Relaxed structures from a DFT study of a vacancy of C next to interstitial H in SiC (P63mc)

They can include metastable forms and reference structures, such as a clean host or a free molecule. Learned potentials proposed many of the starting structures, and made any amorphous part.

A periodic cell (C79HSi80, charge +2, net moment 1 μB), relaxed in HSE06:
160
Lattice="-6.1558 10.6622 0 7.6948 -2.6655 -10.0772 -12.3116 -5.3311 0" pbc="T T T"
Si 1.546 -2.668 -10.076
Si -9.232 0.001 -10.076
Si -3.093 -0.011 -10.062
Si 0.027 -0.016 -10.053
Si 3.088 -0.005 -10.076
Si 1.567 2.652 -10.053
Si 0.004 5.35 -10.06
C -6.167 -5.326 -8.202
C -3.088 -5.324 -8.192
C -7.699 -2.661 -8.193
C -4.627 -2.655 -8.202
C -1.537 -2.66 -8.198
C 1.539 -2.668 -8.19
C 4.616 -2.667 -8.192
C -9.237 0.003 -8.19
C -6.161 0.008 -8.193
C -3.08 0.002 -8.185
C 0.002 -0.002 -8.179
C 3.075 0 -8.191
C -10.776 2.662 -8.199
C -7.699 2.674 -8.186
C -4.613 2.67 -8.2
C -1.541 2.667 -8.199
C 1.541 2.665 -8.18
C -6.162 5.332 -8.185
C -3.08 5.324 -8.2
C -0.001 5.333 -8.183
Si -4.64 -6.224 -7.602
Si 0 -3.551 -7.564
Si -6.163 -3.549 -7.574
Si -3.086 -3.531 -7.602
Si -7.698 -0.885 -7.562
Si -4.626 -0.879 -7.565
Si -1.54 -0.888 -7.557
Si 1.542 -0.891 -7.555
Si 4.609 -0.89 -7.567
Si -9.237 1.778 -7.564
Si -6.158 1.783 -7.565
Si -3.079 1.78 -7.559
Si 0 1.777 -7.556
Si 3.08 1.775 -7.556
Si -7.704 4.449 -7.571
Si -4.62 4.443 -7.562
Si -1.54 4.443 -7.559
Si 1.54 4.445 -7.555
Si -3.078 7.107 -7.563
Si -0.003 7.111 -7.558
C -7.709 -6.22 -5.672
C -9.238 -3.553 -5.664
C -6.165 -3.547 -5.675
C -3.093 -3.514 -5.697
C -10.776 -0.886 -5.663
C -7.699 -0.882 -5.667
C -4.626 -0.873 -5.672
C -1.544 -0.892 -5.661
C 1.534 -0.89 -5.663
C -12.311 1.783 -5.661
C -9.238 1.782 -5.666
C -6.163 1.793 -5.667
C -3.081 1.78 -5.667
C -0.005 1.777 -5.665
C -10.813 4.438 -5.697
C -4.628 4.445 -5.666
C -1.542 4.444 -5.667
C -6.159 7.11 -5.666
C -3.079 7.106 -5.668
C -7.728 4.465 -5.627
Si -9.306 5.375 -5.251
Si -6.188 -5.322 -5.071
Si -1.536 -2.667 -5.056
Si -4.64 -2.641 -5.071
Si -10.771 2.666 -5.056
Si -7.706 -2.658 -5.049
Si -9.238 0 -5.045
Si -6.164 0.011 -5.05
Si -3.081 0.004 -5.045
Si -0.003 0 -5.045
Si 3.068 0.002 -5.046
Si -7.706 2.665 -5.046
Si -4.617 2.668 -5.042
Si -1.541 2.667 -5.042
Si 1.534 2.666 -5.044
Si -6.156 5.343 -5.045
Si -3.08 5.332 -5.045
Si -0.002 5.333 -5.045
Si -4.614 7.998 -5.045
Si -1.542 7.998 -5.045
H -9.693 5.599 -3.624
C -9.241 -5.333 -3.156
C -10.777 -2.667 -3.154
C -7.7 -2.661 -3.156
C -4.618 -2.647 -3.174
C -12.307 0.012 -3.156
C -9.232 0.005 -3.153
C -6.15 0.003 -3.158
C -3.075 -0.008 -3.155
C -0.008 -0.011 -3.155
C -13.846 2.67 -3.154
C -10.75 2.711 -3.157
C -7.668 2.66 -3.154
C -4.608 2.66 -3.153
C -1.536 2.666 -3.155
C -12.331 5.326 -3.175
C -6.134 5.312 -3.153
C -3.069 5.328 -3.157
C -7.72 7.953 -3.157
C -4.616 7.991 -3.153
Si -10.78 -4.444 -2.522
Si -7.727 -4.431 -2.521
Si -12.311 -1.774 -2.524
Si -9.243 -1.777 -2.523
Si -6.178 -1.761 -2.52
Si -3.077 -1.774 -2.513
Si -13.847 0.893 -2.523
Si -10.767 0.885 -2.518
Si -7.686 0.865 -2.513
Si -4.608 0.886 -2.519
Si -1.539 0.889 -2.523
Si -6.129 3.539 -2.505
Si -15.388 3.556 -2.519
Si -12.317 3.555 -2.513
Si -3.07 3.552 -2.522
Si -4.584 6.224 -2.512
Si -10.933 6.312 -2.525
Si -6.145 8.882 -2.517
Si -9.183 3.394 -2.42
Si -7.525 6.257 -2.419
C -10.753 6.208 -0.673
C -10.774 -4.441 -0.629
C -12.313 -1.773 -0.63
C -9.234 -1.776 -0.628
C -6.154 -1.782 -0.629
C -13.852 0.893 -0.631
C -10.771 0.892 -0.629
C -7.688 0.885 -0.626
C -4.614 0.886 -0.627
C -1.539 0.889 -0.63
C -9.223 3.536 -0.591
C -15.392 3.558 -0.626
C -12.31 3.552 -0.627
C -6.15 3.551 -0.619
C -3.078 3.556 -0.63
C -13.849 6.22 -0.63
C -7.675 6.219 -0.591
C -4.612 6.219 -0.624
C -9.23 8.884 -0.627
C -6.157 8.882 -0.629
Si -10.776 -2.663 -0.013
Si -7.699 -2.665 -0.002
Si -15.385 -0.001 -0.002
Si -12.318 0.003 -0.013
Si -9.231 0 -0.006
Si -3.075 0.005 -0.002
Si -0.002 0.001 -0.01
Si -13.858 2.665 -0.003
Si -1.542 2.668 -0.013
Si -15.394 5.334 -0.003
Si -12.319 5.321 -0.008
Si -9.223 5.325 0
Si -10.766 8.007 -0.006

A periodic cell (C79HSi80, charge +1), relaxed in HSE06:
160
Lattice="-6.1558 10.6622 0 7.6948 -2.6655 -10.0772 -12.3116 -5.3311 0" pbc="T T T"
Si 1.545 -2.666 -10.075
Si 3.089 -0.004 -10.071
Si 6.145 -0.014 -10.075
Si -7.698 2.666 -10.075
Si -1.537 2.67 -10.074
Si 1.54 2.676 -10.071
Si 3.061 5.326 -10.07
Si 1.535 7.993 -10.068
Si 4.615 -2.645 -9.954
Si -3.09 5.324 -9.956
Si 0.017 5.318 -9.953
C -6.159 -5.342 -8.192
C -3.076 -5.336 -8.195
C -7.7 -2.665 -8.195
C -4.619 -2.669 -8.2
C -1.534 -2.668 -8.199
C 1.548 -2.667 -8.189
C -9.241 0.001 -8.184
C -6.16 0.004 -8.197
C -3.077 0.004 -8.199
C 0.004 0.002 -8.194
C 3.08 -0.005 -8.185
C -10.777 2.662 -8.181
C -7.695 2.666 -8.188
C -4.616 2.673 -8.192
C -1.536 2.673 -8.188
C 1.535 2.669 -8.185
C -6.149 5.328 -8.193
C 4.617 -2.661 -8.115
C -3.083 5.328 -8.115
C 0.005 5.328 -8.114
Si -4.614 -6.22 -7.555
Si -6.162 -3.558 -7.576
Si -3.077 -3.558 -7.577
Si 0.007 -3.558 -7.57
Si -7.694 -0.888 -7.561
Si -4.62 -0.887 -7.579
Si -1.536 -0.888 -7.576
Si 1.538 -0.889 -7.554
Si -9.232 1.778 -7.551
Si -6.156 1.777 -7.56
Si -3.078 1.784 -7.57
Si -0.001 1.775 -7.554
Si 3.077 1.777 -7.556
Si -7.694 4.443 -7.559
Si 4.617 -0.872 -7.527
Si -4.632 4.434 -7.528
Si -1.539 4.431 -7.51
Si 1.555 4.433 -7.525
Si -3.087 7.114 -7.51
Si 0.011 7.114 -7.509
C -9.237 -3.555 -5.662
C -6.171 -3.564 -5.692
C -3.077 -3.558 -5.69
C -7.694 -0.889 -5.666
C -4.62 -0.887 -5.691
C -1.536 -0.887 -5.688
C 1.539 -0.89 -5.661
C -9.233 1.777 -5.658
C -6.155 1.777 -5.665
C -3.078 1.795 -5.686
C -0.001 1.777 -5.66
C -10.773 4.443 -5.661
C -7.694 4.443 -5.665
C -6.14 7.099 -5.686
C -7.695 -6.215 -5.642
C -10.767 -0.892 -5.641
C -12.309 1.778 -5.632
C -4.623 4.439 -5.642
C -1.538 4.441 -5.632
C -3.079 7.109 -5.632
Si -4.636 -2.677 -5.105
Si -1.521 -2.677 -5.101
Si -6.154 -0.001 -5.05
Si -3.078 0.021 -5.102
Si -9.237 -5.328 -5.031
Si -6.154 -5.328 -5.037
Si -10.772 -2.67 -5.03
Si -7.695 -2.666 -5.046
Si -12.307 -0.002 -5.018
Si -9.228 0 -5.031
Si -0.002 -0.002 -5.045
Si -13.85 2.67 -5.018
Si -10.767 2.669 -5.027
Si -7.693 2.666 -5.04
Si -4.619 2.662 -5.036
Si -1.54 2.66 -5.031
Si -9.233 5.333 -5.048
Si -6.16 5.331 -5.035
Si -3.082 5.328 -5.019
Si -4.621 7.998 -5.031
C -7.689 -2.665 -3.151
C -4.644 -2.682 -3.235
C -6.15 -0.003 -3.156
C -3.079 0.03 -3.232
C -0.005 -0.004 -3.151
C -9.233 5.336 -3.154
C -7.669 7.981 -3.23
C -9.237 -5.33 -3.145
C -10.772 -2.67 -3.143
C -12.311 -0.003 -3.136
C -9.229 0 -3.145
C -13.852 2.669 -3.135
C -10.769 2.669 -3.142
C -7.692 2.666 -3.15
C -4.616 2.659 -3.143
C -1.541 2.656 -3.14
C -12.306 5.337 -3.145
C -6.161 5.334 -3.143
C -3.081 5.33 -3.136
C -4.626 7.999 -3.14
Si -3.08 -1.778 -2.804
Si -10.777 -4.446 -2.517
Si -7.694 -4.441 -2.522
Si -12.312 -1.784 -2.516
Si -9.229 -1.779 -2.521
Si -6.14 -1.78 -2.54
Si -13.851 0.889 -2.513
Si -10.769 0.888 -2.516
Si -7.689 0.888 -2.522
Si -4.607 0.875 -2.537
Si -1.55 0.872 -2.535
Si -15.396 3.556 -2.515
Si -12.309 3.56 -2.517
Si -9.23 3.558 -2.52
Si -6.155 3.554 -2.521
Si -3.078 3.55 -2.516
Si -10.766 6.236 -2.537
Si -7.701 6.234 -2.536
Si -4.621 6.221 -2.516
Si -6.175 8.883 -2.533
H -3.085 -1.777 -1.362
C -10.78 -4.45 -0.622
C -12.316 -1.795 -0.623
C -9.217 -1.78 -0.626
C -6.097 -1.774 -0.629
C -4.592 0.843 -0.627
C -1.566 0.834 -0.626
C -13.852 0.891 -0.622
C -10.771 0.886 -0.625
C -7.684 0.887 -0.626
C -3.077 3.549 -0.622
C -15.409 3.556 -0.622
C -12.308 3.57 -0.624
C -9.23 3.562 -0.625
C -6.154 3.555 -0.623
C -13.849 6.221 -0.628
C -4.624 6.222 -0.622
C -10.74 6.268 -0.627
C -7.722 6.263 -0.626
C -6.215 8.887 -0.623
Si -10.767 -2.672 -0.003
Si -7.679 -2.673 0
Si -12.314 -0.006 -0.006
Si -9.228 -0.001 -0.006
Si -13.856 2.672 -0.003
Si -10.772 2.668 -0.006
Si -7.692 2.666 -0.002
Si -12.311 5.349 0.001
Si -3.08 5.333 -0.001

A periodic cell (C79HSi80, net moment 1 μB), relaxed in HSE06:
160
Lattice="-6.1558 10.6622 0 7.6948 -2.6655 -10.0772 -12.3116 -5.3311 0" pbc="T T T"
Si -3.072 0.01 -10.075
Si 0.013 -0.002 -10.062
Si -4.628 2.67 -10.07
Si -1.542 2.668 -10.052
Si 1.549 2.655 -10.062
Si -3.085 5.337 -10.068
Si -0.002 5.32 -10.073
C -6.165 -5.325 -8.213
C -3.083 -5.327 -8.208
C -7.697 -2.663 -8.194
C -4.625 -2.654 -8.214
C -1.533 -2.66 -8.209
C 1.54 -2.666 -8.188
C 4.619 -2.667 -8.19
C -9.237 0.002 -8.192
C -6.16 0.006 -8.194
C -3.078 0.003 -8.186
C 0.004 -0.002 -8.177
C 3.078 -0.001 -8.19
C -10.775 2.657 -8.211
C -7.699 2.668 -8.195
C -4.621 2.667 -8.183
C -1.544 2.67 -8.169
C 1.542 2.661 -8.177
C -6.158 5.333 -8.194
C -3.079 5.334 -8.181
C -0.002 5.331 -8.183
Si -4.635 -6.225 -7.607
Si -0.002 -3.554 -7.563
Si -6.157 -3.55 -7.574
Si -3.083 -3.533 -7.607
Si -7.697 -0.885 -7.563
Si -4.621 -0.882 -7.565
Si -1.54 -0.891 -7.556
Si 1.541 -0.891 -7.553
Si 4.615 -0.888 -7.565
Si -9.236 1.78 -7.564
Si -6.161 1.781 -7.557
Si 3.08 1.775 -7.556
Si -7.698 4.445 -7.574
Si -4.619 4.444 -7.555
Si 1.538 4.442 -7.556
Si -3.077 7.11 -7.555
Si 0.003 7.11 -7.557
Si -3.081 1.777 -7.55
Si -0.001 1.776 -7.55
Si -1.54 4.446 -7.548
C -7.703 -6.216 -5.671
C -9.235 -3.555 -5.663
C -6.162 -3.548 -5.676
C -3.092 -3.517 -5.733
C -10.772 -0.886 -5.662
C -7.698 -0.882 -5.667
C -4.625 -0.881 -5.67
C -1.542 -0.905 -5.658
C 1.536 -0.894 -5.661
C -12.301 1.789 -5.658
C -9.233 1.788 -5.667
C -6.16 1.786 -5.663
C -3.075 1.772 -5.658
C -0.001 1.77 -5.657
C -10.811 4.439 -5.734
C -4.619 4.441 -5.66
C -1.534 4.447 -5.655
C -7.708 4.453 -5.668
C -6.159 7.101 -5.665
C -3.075 7.11 -5.661
Si -9.288 5.365 -5.201
Si -6.169 -5.323 -5.057
Si -4.628 -2.657 -5.055
Si -7.7 -2.66 -5.045
Si -1.554 -2.694 -5.045
Si -12.305 0.012 -5.038
Si -9.234 0.01 -5.043
Si -6.161 0.007 -5.042
Si -3.079 -0.009 -5.039
Si -0.007 -0.013 -5.04
Si 3.071 -0.001 -5.042
Si -13.846 2.672 -5.04
Si -10.758 2.697 -5.045
Si -7.697 2.675 -5.034
Si -4.613 2.662 -5.039
Si -1.536 2.666 -5.038
Si 1.537 2.665 -5.042
Si -6.159 5.328 -5.033
Si -3.076 5.332 -5.037
Si -4.619 7.991 -5.041
H -9.821 5.665 -3.753
C -9.252 -5.333 -3.155
C -10.778 -2.669 -3.154
C -7.707 -2.655 -3.155
C -4.642 -2.643 -3.16
C -12.286 0.037 -3.151
C -9.229 0.019 -3.154
C -6.156 0.006 -3.153
C -3.071 -0.025 -3.151
C -0.021 -0.04 -3.152
C -4.587 2.646 -3.152
C -13.838 2.677 -3.152
C -1.525 2.666 -3.151
C -10.701 2.79 -3.152
C -12.353 5.346 -3.162
C -3.062 5.33 -3.15
C -7.757 7.869 -3.152
C -4.621 7.98 -3.152
C -7.656 2.663 -3.147
C -6.122 5.298 -3.146
Si -10.791 -4.458 -2.526
Si -7.724 -4.432 -2.523
Si -12.301 -1.76 -2.527
Si -9.243 -1.766 -2.527
Si -6.172 -1.764 -2.522
Si -3.087 -1.812 -2.519
Si -13.84 0.901 -2.525
Si -7.686 0.898 -2.52
Si -4.606 0.872 -2.521
Si -1.54 0.877 -2.525
Si -10.737 0.953 -2.525
Si -6.113 3.529 -2.52
Si -15.394 3.553 -2.523
Si -12.296 3.584 -2.52
Si -3.063 3.552 -2.524
Si -9.084 3.686 -2.458
Si -7.722 6.024 -2.459
Si -4.607 6.208 -2.517
Si -10.861 6.266 -2.499
Si -6.187 8.821 -2.524
C -10.78 -4.445 -0.634
C -12.311 -1.769 -0.636
C -9.236 -1.77 -0.634
C -6.159 -1.774 -0.626
C -13.852 0.897 -0.633
C -10.766 0.907 -0.634
C -7.688 0.894 -0.628
C -4.612 0.883 -0.625
C -1.541 0.886 -0.632
C -6.146 3.548 -0.621
C -15.394 3.555 -0.629
C -12.308 3.564 -0.625
C -9.216 3.556 -0.582
C -3.077 3.556 -0.632
C -13.86 6.223 -0.628
C -10.787 6.227 -0.604
C -7.686 6.203 -0.582
C -4.616 6.215 -0.623
C -9.235 8.874 -0.624
C -6.165 8.869 -0.634
Si -10.775 -2.663 -0.019
Si -7.699 -2.662 -0.006
Si -12.312 0.013 -0.021
Si -9.228 0.01 -0.015
Si -6.154 0.002 -0.001
Si -3.075 -0.007 -0.004
Si -0.005 -0.012 -0.019
Si -13.85 2.672 -0.007
Si -4.61 2.661 -0.001
Si -1.54 2.668 -0.018
Si -15.397 5.332 -0.007
Si -3.075 5.332 -0.006
Si -4.62 7.992 -0.005

A periodic cell (C79HSi80, charge -1), relaxed in HSE06:
160
Lattice="-6.1558 10.6622 0 7.6948 -2.6655 -10.0772 -12.3116 -5.3311 0" pbc="T T T"
Si 0.004 0.005 -10.07
Si -4.635 2.678 -10.058
Si -1.553 2.674 -10.06
Si 1.537 2.656 -10.073
Si -3.095 5.338 -10.058
C -6.157 -5.327 -8.209
C -3.073 -5.334 -8.215
C -7.694 -2.666 -8.193
C -4.619 -2.661 -8.212
C -1.532 -2.664 -8.208
C 1.542 -2.665 -8.188
C 4.622 -2.667 -8.189
C -9.235 -0.002 -8.193
C -6.156 0 -8.193
C -3.077 0.001 -8.186
C 0.006 -0.003 -8.179
C 3.082 -0.003 -8.189
C -10.771 2.658 -8.209
C -7.697 2.656 -8.207
C -4.625 2.661 -8.172
C -1.543 2.669 -8.167
C 1.542 2.659 -8.181
C -6.148 5.334 -8.206
C -3.076 5.341 -8.171
C 0 5.329 -8.186
Si -4.619 -6.222 -7.589
Si -6.151 -3.554 -7.568
Si 0 -3.558 -7.564
Si -3.078 -3.548 -7.592
Si -7.694 -0.889 -7.562
Si -4.616 -0.89 -7.561
Si -1.538 -0.894 -7.558
Si 1.542 -0.891 -7.555
Si 4.623 -0.888 -7.561
Si -9.233 1.779 -7.565
Si -6.16 1.775 -7.553
Si -0.001 1.774 -7.552
Si 3.081 1.774 -7.558
Si -7.682 4.435 -7.589
Si -4.616 4.443 -7.555
Si 1.539 4.44 -7.559
Si 0.007 7.108 -7.558
Si -3.079 1.775 -7.549
Si -1.537 4.445 -7.547
Si -3.074 7.112 -7.55
C -7.691 -6.215 -5.667
C -9.232 -3.556 -5.664
C -6.157 -3.552 -5.672
C -3.083 -3.541 -5.723
C -10.768 -0.887 -5.663
C -7.695 -0.886 -5.667
C -4.619 -0.895 -5.665
C -1.539 -0.91 -5.66
C 1.54 -0.896 -5.662
C -12.295 1.789 -5.659
C -9.227 1.787 -5.668
C -6.152 1.772 -5.661
C -3.07 1.767 -5.656
C 0.003 1.767 -5.657
C -10.781 4.447 -5.718
C -7.66 4.424 -5.722
C -4.604 4.437 -5.661
C -1.527 4.446 -5.653
C -6.155 7.095 -5.667
C -3.071 7.111 -5.657
Si -9.206 5.327 -5.11
Si -6.146 -5.325 -5.039
Si -7.695 -2.664 -5.042
Si -4.614 -2.678 -5.038
Si -1.558 -2.706 -5.045
Si -12.299 0.014 -5.038
Si -9.23 0.012 -5.044
Si -6.154 -0.002 -5.038
Si -3.076 -0.016 -5.038
Si -0.006 -0.018 -5.04
Si 3.077 -0.003 -5.041
Si -13.84 2.673 -5.038
Si -10.75 2.708 -5.044
Si -7.685 2.675 -5.037
Si -4.609 2.657 -5.04
Si -1.532 2.663 -5.038
Si 1.54 2.664 -5.042
Si -6.151 5.314 -5.04
Si -3.069 5.331 -5.036
Si -4.62 7.987 -5.041
H -9.837 5.664 -3.657
C -9.26 -5.333 -3.155
C -10.779 -2.67 -3.155
C -7.712 -2.653 -3.154
C -12.281 0.042 -3.151
C -9.23 0.023 -3.156
C -6.161 0.007 -3.151
C -0.026 -0.046 -3.153
C -4.585 2.644 -3.152
C -13.839 2.677 -3.15
C -1.523 2.665 -3.15
C -10.702 2.805 -3.156
C -6.12 5.295 -3.15
C -7.769 7.861 -3.157
C -4.625 7.977 -3.153
C -4.653 -2.648 -3.146
C -3.073 -0.029 -3.149
C -7.664 2.674 -3.148
C -3.059 5.329 -3.149
C -12.37 5.353 -3.149
Si -10.796 -4.462 -2.529
Si -7.725 -4.434 -2.523
Si -12.299 -1.757 -2.527
Si -9.243 -1.763 -2.528
Si -6.169 -1.767 -2.522
Si -3.099 -1.824 -2.52
Si -13.839 0.902 -2.525
Si -7.688 0.912 -2.525
Si -4.608 0.87 -2.522
Si -1.543 0.873 -2.525
Si -10.733 0.969 -2.526
Si -6.117 3.529 -2.526
Si -15.397 3.551 -2.526
Si -12.297 3.597 -2.521
Si -3.063 3.55 -2.524
Si -9.091 3.769 -2.49
Si -7.779 5.982 -2.512
Si -10.824 6.228 -2.463
Si -4.615 6.201 -2.522
Si -6.198 8.809 -2.526
C -10.783 -4.448 -0.637
C -12.31 -1.77 -0.637
C -9.237 -1.769 -0.636
C -6.162 -1.768 -0.627
C -13.85 0.895 -0.632
C -10.766 0.909 -0.634
C -7.69 0.897 -0.629
C -4.612 0.882 -0.625
C -1.541 0.884 -0.631
C -15.394 3.549 -0.633
C -6.145 3.546 -0.624
C -12.309 3.568 -0.622
C -9.218 3.562 -0.592
C -3.075 3.553 -0.631
C -13.867 6.224 -0.628
C -10.812 6.241 -0.559
C -7.693 6.198 -0.602
C -4.617 6.212 -0.625
C -9.239 8.871 -0.621
C -6.166 8.866 -0.634
Si -10.773 -2.665 -0.019
Si -7.696 -2.66 -0.012
Si -12.308 0.011 -0.019
Si -9.229 0.011 -0.015
Si -6.157 0.004 -0.002
Si -3.076 -0.012 -0.004
Si -13.847 2.671 -0.007
Si -10.761 2.682 -0.004
Si -4.611 2.661 -0.002
Si -1.537 2.666 -0.014
Si -15.399 5.326 -0.012
Si -3.076 5.331 -0.006
Si -7.701 7.974 -0.006
Si -4.621 7.988 -0.008
Si -6.161 10.648 -0.017
